amorphous ZrSiO4, reaction Zr-O + NH3 → Zr-NH2 + H-O of one molecule with one Zr-O bond, at one 1.99 Å bond picked as typical, with the attacked Zr bonded to 6 O, and the leaving O to 3 Zr at angles of 107° and 119° to the bond, at the transition state; r2SCAN+rVV10 (remark: a learned potential made the glass; other bonds change too; the attacked bond doesn't fully break); q_Bader(attacked Zr): 2.63 e; AIM charge on the departing oxygen atom: -1.34 e; Bader charge of the nitrogen from the molecule: -1.45 e; net Bader charge on the transferring H: 0.58 e
α-cristobalite SiO2(101) with 4.9 single silanols per nm², band of the O-H stretch of OH bonded to Si (one mode per cell) at the reacting site before the step O-SiH2I* + H2O → O-SiH2(OH)* + HI (earlier: SiH2I2 binds at O-H and loses I as HI), 1.6 nm² cell; GGA-PBEsol (remark: such values missed their lab check in r2SCAN+rVV10); harmonic wavenumber: 3735 cm-1
Mg substituting for Ru at the Σ3 (111)[1-10] symmetric tilt grain boundary in CsCl-type RuAl, 6.49 solute atoms per nm²; r²SCAN (remark: the solute changed the boundary's structure); nearest-neighbour Mg–Ru spacing (minimum): 2.65 Å; nearest-neighbour Mg–Al spacing (minimum): 2.79 Å; Q_Bader of solute Mg: 1.59 e; Δδn (normal expansion, relative to clean GB): 0.16 Å
Al7BN8 [Cm], Au_i, alloy with an ordered atomic arrangement; r²SCAN; Bader charge on Au for defect charge state q = +2: 0.16 e; Bader charge on Au for defect charge state q = +1: -0.11 e; Bader charge on Au for defect charge state q = -1: -1.02 e; Bader charge on Au for defect charge state q = -2: -0.85 e; Bader charge on Au for defect charge state q = -3: -0.95 e
reaction CoCp(CO)2* → Co(CO)2* + (Cp)* on Si-terminated CoSi2(111) precovered with 2.7 N(CH3)2 per nm², surface cell area 1.49 nm²; RPBE//rev-vdW-DF2 (remark: a lower path may have been missed; the saddle is mainly another motion than the bond's breaking; DFT didn't follow the whole path; the reactant is unbound in this method, so this means little); intrinsic activation energy of the surface step, from the adsorbed reactant: 0.97 eV
4H-SiC [P63mc], Se on C's site, 4H polytype, charge +1, spin 1/2, on the hexagonal site of C, about Cs symmetry, nucleus: C with 4 Si at 1.87 to 1.89 Å, 3.17 Å from the atom with the most spin; HSE06 (remark: rough, as it's sensitive to the k-mesh); principal ¹³C hyperfine coupling constant of smallest magnitude: 18.0 MHz; A(¹³C) principal value (second largest in magnitude): 18.2 MHz; largest-magnitude principal value of the ¹³C hyperfine tensor: 22.4 MHz; core-polarization correction to the ¹³C Fermi-contact hyperfine coupling: -0.49 MHz
non-crystalline In-Ga oxide of metal composition In:Ga = 1:2, O atom (bonded to 2 In and 1 Ga at 1.87 to 2.15 Å), non-defective cell, melt-quench realization 8; r²SCAN (remark: such values missed their lab check; a learned potential made the glass); NQCC C_Q for ¹⁷O: 5.00 MHz; quadrupole asymmetry parameter η: 0.55
rhombohedral Bi2Te3 [R-3m], interstitial Mg; HSE06; r_min(Mg–Te), charge state q = +2: 2.93 Å
individual Sb adatom at the Pd(111) B-step with triangular microfacets; transition-state theory on r2SCAN+rVV10 with PBEsol's prefactor (remark: this method missed its lab check on barriers; the slab's magnetism may be an artefact; only a scale, as the barrier is under 3 kT); adatom jump rate per path on the terrace at 250 °C: 1.2e+11 s⁻¹; adatom jump rate per path on the terrace at 400 °C: 2.3e+11 s⁻¹
alpha-quartz GeO2, Hf_Ge–Hf_Ge complex, charge +1, spin 1/2, about C1 symmetry, nucleus: Hf with 4 O at 1.91 to 2.09 Å, part of the defect, 2.09 Å from the atom with the most spin; r2SCAN on HSE06 geometries (remark: a lower, rearranged state exists; the isotropic part lacks core polarization); isotropic hyperfine coupling constant of ¹⁷⁷Hf: -24.6 MHz; dipolar ¹⁷⁷Hf hyperfine coupling constant T (A∥ = a_iso + 2T): 4.05 MHz
amorphous InGaZnO4, Ga atom (bonded to 5 O; to 4 O without the defect; 3.53 Å from the defect) at interstitial H (charge +1; as a hydroxyl; nearest metals Ga at 2.3 Å, In at 2.5 Å, Zn at 2.5 Å, In at 2.8 Å and In at 3.4 Å); r²SCAN (remark: such values missed their lab check; a learned potential made the glass; includes a lasting rearrangement of the glass); ⁷¹Ga C_Q: 12.2 MHz; quadrupole asymmetry parameter η: 0.56
β-Si3N4 [P63/m], Ge_Si–Mg_Si complex, charge -1, spin 1/2, about Cs symmetry, nucleus: Si with 4 N at 1.72 to 1.73 Å, 1.73 Å from the atom with the most spin; DD-PBE0 on HSE06 geometries (remark: the isotropic part lacks core polarization); ²⁹Si isotropic hf coupling (Axx + Ayy + Azz)/3: 28.9 MHz; anisotropic part b of the silicon-29 hyperfine interaction (where A∥ = a + 2b): 0.37 MHz
otherwise unpassivated GaSb(110) surface, reaction AsH2* + H* → AsH* + H2(g) (elimination from an adsorbed fragment; the group's H leaves with the other site's H) at two bonded surface atoms (Ga-AsH2 and Sb-H), 1.58 nm² surface cell; r2SCAN+rVV10 (remark: the path's product lies well above the lowest); zero-point energy correction to the reaction energy to the separated products: -0.10 eV
amorphous 1:1:2 indium-gallium-zinc oxide, O atom (neighbours Ga at 1.85 Å (which has 4 O), Zn at 1.90 Å (4 O), Ga at 1.93 Å (3 O); 3.07 Å from the defect) at an O vacancy (charge 0; the missing O was bonded to 1 Ga and 2 Zn; nearest metals Zn at 1.6 Å, Ga at 1.6 Å, Zn at 2.1 Å, Zn at 3.3 Å and Ga at 3.3 Å); LAK with a full core hole on r2SCAN geometries (remark: such values missed their lab check; a learned potential made the glass; includes a lasting rearrangement of the glass); chemical shift of the O K absorption edge onset vs. the same atom with the defect absent: -0.43 eV; E_centroid(with defect) − E_centroid(without defect) for the same atom's O K-edge absorption: 0.05 eV
Ga-Lu co-doped wurtzite AlN with 8.33% Ga and 8.33% Lu on the cation sites, σ = 0, Al40Ga4Lu4N48 SQS (one configuration), homogeneous P reversal, wurtzite → h-BN-like → inverted wurtzite; LDA (remark: not checked against measurements); ferroelectric switching energy barrier: 200.2 meV per formula unit; ΔE(reversed − initial), same dopant site occupancy: 2.1 meV per formula unit; spontaneous polarization Ps (half the switched charge along c): 130.4 μC/cm²
alpha-Bi2Se3, Nb_Bi, each chemical potential set to the energy per atom of the pure element; r2SCAN+rVV10 with HSE06 band edges (remark: not checked against measurements); E_form (EF at midgap): -0.98 eV; thermodynamically stable charge state at EF = E_VBM + Eg/2: 2 e